GeS, sheet, +1.5% uniaxial strain along a shortest lattice vector by SevenNet-0 (machine-learned potential) -> lowest q = 0 optical phonon frequency ν$_{opt}$ (minus sign if imaginary) 59.21 1/cm
CrAlBr6, sheet, on the lattice of CrFeBr6 by HSE06 -> net spin moment 0.38 μB per atom
Ni$_{3}$Al$_{4}$ (space group No. 12), uniaxially strained by -1% along [001] by LDA -> cell volume per atom 13.5 Å^3/atom
ordered Sn$_{0.5}$Ge$_{0.25}$Si$_{0.25}$ (space group No. 25), +1% biaxial strain parallel to (001) by GFN1-xTB (tight binding) -> lowest q = 0 optical phonon frequency ν$_{opt}$ (minus sign if imaginary) 12.26 1/cm